Simulation summary

diamond cubic silicon (space group Fd-3m), B on a lattice site neighboring Al on a lattice site, charge -1, spin 1/2, about C3v symmetry, nucleus: Si with 4 Si at 2.36 to 2.37 Å, 6.44 Å from the atom with the most spin, mean of 3 alike; r2SCAN on HSE06 geometries (remark: probably depends on the cell's size; the isotropic part lacks core polarization); isotropic ²⁹Si hyperfine coupling a: -3.70 MHz; axial ²⁹Si hyperfine coupling b (A∥ = a + 2b): -1.84 MHz